DFT (PBEsol) predicts that a neutral O-site vacancy in La4Cu4O4SSe3 (space group P4mm) (32-atom cell, from the pure elements) has a formation energy E_f of 6.19 eV. HSE06 hybrid DFT predicts that the (100) surface of Pb7S3Se4 (space group C2/m) (8.6 Å film) has a mean nearest-neighbor separation of 2.798 angstrom, a z_max − z_min of the slab's atomic positions of 7.116 angstrom and a minimum distance between any two atoms of 2.754 angstrom. WC gives CuSn4 (space group Ccce) (remark: doubtful: it includes the strain energy of another functional's geometry) a formation energy of -0.02 eV/atom. DFT (PBEsol) gives a (10-10)-oriented surface of Cd5ZnSe6 (space group P31m) (12.8 Å film) a surface energy of 0.31 J/m2.